First-principles data

According to PET-OMat-S (machine-learned potential), BaPb2S3 (P-3m1) has a shear modulus (Hill average) of 25.95 GPa, a Young's modulus (Hill average) of 65.76 GPa, an elastic constant C11 of 79.67 GPa, an elastic constant C12 of 26.66 GPa, an elastic constant C13 of 35.50 GPa and an elastic constant C33 of 68.58 GPa.
According to SevenNet-l3i5 (machine-learned potential), Lu$_{2}$TaNbO$_{8}$ (C2) has a shear modulus (Hill average) of 64.93 GPa, a Young's modulus (Hill average) of 170.7 GPa, a Poisson's ratio (Hill average) of 0.314, a longitudinal speed of sound in a polycrystal of 5.273 km/s, a transverse speed of sound in a polycrystal of 2.744 km/s and an elastic Debye temperature of 398.6 K.
According to PET-MAD-S 1.6 (machine-learned potential), Cd6STe5 (P-4m2) has a shear modulus (Hill average) of 13.50 GPa, a Young's modulus (Hill average) of 36.46 GPa, an elastic constant C11 of 63.00 GPa, an elastic constant C12 of 23.82 GPa, an elastic constant C13 of 35.33 GPa and an elastic constant C33 of 50.42 GPa.
According to PBEsol, GaAlAsSb (Pmm2) has a shear modulus (Hill average) of 34.13 GPa and a Young's modulus (Hill average) of 86.10 GPa.